First-principles data

| Crystal | Space group | Theory | Remark | Energy relative to the NiAs-type phase [meV per atom] |
|---|---|---|---|---|
| tetragonal VP (vanadium phosphide) | I4<sub>1</sub>md, #109 | MS2 | - | -4.49 |
| wurtzite MgSe | P63mc | LDA | doubtful: it includes the strain energy of another functional's geometry | 70.11 |